Computed values

Calculations on the reaction SiH4(g) + Cl* → SiH3* + HCl(g) (exchange with a surface group; the two bonds swap partners) at a surface Si atom that is rebonded to a step on chlorine-covered silicon (001)-2×1 surface containing rebonded SB steps (periodic surface cell, 4.73 nm²) with HSE06-D3(BJ)//r²SCAN+rVV10 (remark: not checked against measurements) yield an adsorption energy before reaction (negative if bound) of -0.32 eV, a reaction energy (from the separated reactants to the separated products) of 0.46 eV, a reaction energy (from the separated reactants to the adsorbed products, before desorption) of 0.38 eV and a desorption energy of the gaseous product of 0.07 eV.

Calculations on the reaction SiMe3(NMe2) → SiMe3* + NMe2* (dissociative adsorption) on unpassivated monoclinic HfO₂(1̄11) surface (periodic surface cell, 1.31 nm²) with HSE06-D3(BJ)//r²SCAN+rVV10 (remark: not checked against measurements) yield an adsorption energy before reaction (negative if bound) of -1.48 eV, a reaction energy (from the separated reactants to the product) of -1.64 eV and a reaction energy (from the separated reactants to the product, at the best site found) of -2.07 eV.

With HSE06-D3(BJ)//r²SCAN+rVV10, we obtain for the reaction PH3(g) + H* → PH2* + H2(g) (exchange with a surface group; the two bonds swap partners) at a surface Ge atom next to Si on Si(001)-(2×1)-H surface (periodic surface cell, 2.36 nm²) (remark: not checked against measurements) an adsorption energy before reaction (negative if bound) of -0.31 eV, a reaction energy (from the separated reactants to the separated products) of -0.38 eV, a reaction energy (from the separated reactants to the adsorbed products, before desorption) of -0.43 eV and a desorption energy of the gaseous product of 0.05 eV.

With r²SCAN+rVV10, we obtain for the reaction O-Si(nPr)Cl2* + H → O-Si(nPr)Cl* + HCl (ligand's removal by a hydrogen atom; following O-H* + Si(nPr)Cl3 → O-Si(nPr)Cl2* + HCl; the grafted Si is bonded to one O of the surface) on SiO₂(101) surface (α-cristobalite) bearing 4.9 OH/nm² as single silanols (periodic surface cell, 1.63 nm²) (remark: not checked against measurements) an adsorption energy before reaction (negative if bound) of -0.04 eV, a reaction energy (from the separated reactants to the separated products) of 0.41 eV, a reaction energy (from the separated reactants to the adsorbed products, before desorption) of 0.08 eV and a desorption energy of the gaseous product of 0.33 eV.

With rev-vdW-DF2//r²SCAN+rVV10, we obtain for the reaction H2(g) → H* + H* (dissociative adsorption; H goes to the Al adatom and H to the N rest atom) at an adatom and the nearest rest atom (bare Al and bare N) on clean AlN(000-1)-2×2 with Al adatoms (1.00 nm² cell) (remark: not checked against measurements) an adsorption energy before reaction (negative if bound) of -0.12 eV and a reaction energy (from the separated reactants to the product) of -2.39 eV.

With rev-vdW-DF2//r²SCAN+rVV10, we obtain for the ligand transfer F* + SiCl4 → Cl* + SiFCl3, which hands Cl to a top Al atom (originally bonded to 2 O and 2 F) on fluorinated (0001)-oriented alpha-phase Al₂O₃, fluorine areal density 10.2×10¹⁴ cm⁻² (1.37 nm^2 surface supercell) (remark: not checked against measurements; the starting site has a lower form) an adsorption energy before reaction (negative if bound) of -0.24 eV, a reaction energy (from the separated reactants to the separated products) of -0.27 eV, a reaction energy (from the separated reactants to the adsorbed products, before desorption) of -0.65 eV and a desorption energy of the gaseous product of 0.37 eV.

Calculations on the reaction In(CH3)3(g) → In(CH3)2* + CH3* (dissociative adsorption; In(CH3)2 goes to the N atom and CH3 to the Ga atom) at two bonded surface atoms (bare Ga and bare N) on GaN(101̄0) clean surface (periodic surface cell, 1.32 nm²) with ωB97M-V//r²SCAN+rVV10 (remark: not checked against measurements) yield an adsorption energy before reaction (negative if bound) of -1.87 eV and a reaction energy (from the separated reactants to the product) of -2.71 eV.

With HSE06-D3(BJ)//r²SCAN+rVV10, we obtain for the reaction NH3(g) → NH2* + H* (dissociative adsorption; NH2 goes to the Si atom and H to the C atom) at an atom of a step's edge and a top atom bonded to it (bare C and bare Si) on otherwise H-passivated 4H-SiC(0001) surface with bilayer-high steps (periodic surface cell, 2.62 nm²) (remark: not checked against measurements) an adsorption energy before reaction (negative if bound) of -1.90 eV and a reaction energy (from the separated reactants to the product) of -3.56 eV.

Calculations on the reaction Hf(NEtMe)4 → Hf(NEtMe)3* + NEtMe* (dissociative adsorption) on bare β-Si3N4(0001) (1.50 nm² cell) with r²SCAN+rVV10 (remark: not checked against measurements) yield an adsorption energy before reaction (negative if bound) of -6.11 eV and a reaction energy (from the separated reactants to the product, at the best site found) of -6.49 eV.

With ωB97M-V//r²SCAN+rVV10, we obtain for the ligand transfer F* + SiHCl(CH3)2 → Cl* + SiHF(CH3)2, which hands Cl to a top Ga atom (originally bonded to 3 F and 2 O) on fluorinated β-phase Ga₂O₃(010) with 11.6 F per square nanometre (1.37 nm^2 surface supercell) (remark: not checked against measurements; the surface is metastable, as it has a lower form) an adsorption energy before reaction (negative if bound) of -1.07 eV and a reaction energy (from the separated reactants to the adsorbed products, before desorption) of -0.63 eV.

With rev-vdW-DF2//r²SCAN+rVV10, we obtain for the reaction O-H* + HfCl4 → O-HfCl3* + HCl (first ligand exchange) on hydroxylated monoclinic ZrO2(-111), with 2.3 terminal OH, 2.3 bridging OH and 2.3 H2O per nm² (slab area 1.33 nm² per cell) (remark: not checked against measurements; includes a rearrangement of the surface; other bonds change too) an adsorption energy before reaction (negative if bound) of -2.43 eV.

With r²SCAN+rVV10, we obtain for the etch step Cl2(g) → Cl (on its neighbour Ge) + Cl (on the site's own Ge), with the surface's Ge-Ge (the named bond) parted (the first reaction of Cl2 near the Ge-Ge back bond of (*Ge)2GeCl2; once the site has reacted with 1 Cl2) on Cl-terminated Ge(100)-(2×1), one Cl per dimer atom (1.28 nm^2 surface supercell) (remark: not checked against measurements; includes the strain of a crowded layer) an adsorption energy before reaction (negative if bound) of -0.22 eV and a reaction energy (from the separated reactants to the product) of -2.25 eV.